Calculated properties

Formula  Space group  Case  Theory  Remark  Result
ZrSn$_{4}$S$_{10}$  -  point defect P$_{S}$ (site 2 of 5) in a sheet, 1 in 20  TM  -  calculated widest DOS gap near the Fermi level E$_{F}$ 0.392 eV; calculated E$_{LUMO}$ − E$_{HOMO}$ 0.392 eV
Ga$_{4}$AlP$_{5}$  R3m, No. 160  point defect Xe$_{i}$[0], 40-atom cell  DFT-LDA  -  calculated widest DOS gap near the Fermi level E$_{F}$ 0.313 eV; calculated E$_{LUMO}$ − E$_{HOMO}$ 0.313 eV
AlBN₂  Imm2  Zn dopant on a B site (site 1 of 3), x_Zn = 25%  HSE06+D3(BJ)  doubtful  calculated widest DOS gap near the Fermi level E$_{F}$ 1.809 eV; total magnetization of the cell 0.120 Bohr magnetons; maximum local spin moment 0.080 Bohr magnetons
Si$_{6}$CGe$_{5}$  C2, No. 5  -  HSE  -  calculated widest DOS gap near the Fermi level E$_{F}$ 0.694 eV; calculated E$_{LUMO}$ − E$_{HOMO}$ 0.694 eV
LiZrCoGe  F-43m, No. 216  -  r2SCANh  -  calculated widest DOS gap near the Fermi level E$_{F}$ 1.796 eV; calculated E$_{LUMO}$ − E$_{HOMO}$ 1.796 eV
Sr$_{2}$GeO$_{4}$  P2$_{1}$/c, No. 14  point defect Rb$_{Sr}$ (8-fold site), 1 in 8  HSE  -  calculated widest DOS gap near the Fermi level E$_{F}$ 2.718 eV; calculated E$_{LUMO}$ − E$_{HOMO}$ 2.272 eV; total magnetization of the cell 1 Bohr magnetons; maximum local spin moment 0.449 Bohr magnetons
AsOF  Cc, No. 9  -  r2SCAN+rVV10  -  calculated widest DOS gap near the Fermi level E$_{F}$ 4.621 eV; calculated E$_{LUMO}$ − E$_{HOMO}$ 4.621 eV
hexagonal YGaO3  P63cm  Be substituting for Ga, 1 in 6  BEEF-vdW  -  calculated widest DOS gap near the Fermi level E$_{F}$ 2.899 eV; calculated E$_{LUMO}$ − E$_{HOMO}$ 0.349 eV